DFT results

| Formula | Space group | Case | Theory | Remark | Average electron effective mass [m_0] | observed |
|---|---|---|---|---|---|---|
| PbCdSe<sub>2</sub> | Pmc2<sub>1</sub> | - | AM05 | - | 0.53 | - |
| Ba<sub>4</sub>Zr<sub>3</sub>O<sub>10</sub> | I4/mmm | at 12 gigapascals | DFT (r2SCAN) | - | 0.51 | - |
| C2H8N2 | P21/c | - | HSE06+D3 | - | 0.65 | - |
| SrSbAsO<sub>6</sub> | P-31m | - | mBJ | - | 0.75 | - |
| InSbSeTe<sub>2</sub> | R3m | - | TPSS | doubtful: the gap is so narrow that the bands may be inverted | 0.10 | - |
| 21R-SiC | R3m | at 2 GPa | revTPSS | - | 0.48 | SiC (phase not stated) at ambient pressure: electron mass = 0.6 m_e (mean value) |
| FeC<sub>4</sub>O<sub>4</sub> | Ibam | at the lattice parameters of RuC<sub>4</sub>O<sub>4</sub> | rev-vdW-DF2 | doubtful | 6.94 | - |
| Cd<sub>2</sub>Mn<sub>2</sub>SSe<sub>3</sub> | P1 | uniaxial strain ε = +2.4% along [001] | AK13 | - | 0.37 | - |
| KLi<sub>2</sub>Ag<sub>3</sub>O<sub>6</sub> | C2/m | - | DFT (PBEsol) | - | 0.78 | - |
| CH<sub>4</sub>N<sub>2</sub>S | P2<sub>1</sub>/c | at 2 gigapascals | vdW-DF-C09 | - | 0.96 | - |
| Sn2Mg2SSe3 | P3m1 | - | DFT (r2SCAN) | - | 0.51 | - |
| InScZnO<sub>4</sub> | R3m | +1% equibiaxial strain in (0001) | DFT (r2SCAN) | - | 0.28 | - |
| C<sub>7</sub>H<sub>5</sub>Cl<sub>2</sub>NO<sub>2</sub> | P-1 | at the lattice parameters of C<sub>7</sub>H<sub>5</sub>Br<sub>2</sub>NO<sub>2</sub> | rVV10 | doubtful | 5.88 | - |
| MgCdZnHgTe4 | Pmm2 | +1% uniaxial strain along [010] | mBJ | - | 0.15 | - |
| NaPbRhH<sub>6</sub> | F-43m | - | WC | - | 0.45 | - |
| Ruddlesden–Popper Sr<sub>3</sub>Ti<sub>2</sub>O<sub>7</sub> | I4/mmm | - | DFT (r2SCAN) | - | 0.64 | - |
| C14H12N2Se4 | P-1 | at 2 GPa | rVV10 | doubtful: the gap is so narrow that the bands may be inverted | 0.72 | - |
| Au<sub>2</sub>TiF<sub>6</sub> | P-31m | - | DFT (LDA) | - | 0.77 | - |
| Cs<sub>2</sub>TeO<sub>2</sub>F<sub>4</sub> | I4/mmm | - | DFT (PBEsol) | - | 0.91 | - |
| C<sub>10</sub>H<sub>14</sub>O<sub>4</sub>Pt | P-1 | - | DFT (LDA) | doubtful | 2.57 | - |
| Fr4CdP2 | R-3m | - | DFT (PBEsol) | doubtful: the gap is so narrow that the bands may be inverted | 0.21 | - |
| CH<sub>4</sub>N<sub>2</sub>Se | P-42<sub>1</sub>m | +1% equibiaxial strain in (001) | r2SCAN+D3(BJ) | doubtful: the result may have an error that comes from the set-up or the analysis | 1.84 | - |
| CdSbTe2Cl | C2/m | - | DFT (PBEsol) | - | 0.17 | - |
| GeSSe | P6<sub>3</sub>mc | - | LAK | - | 0.31 | - |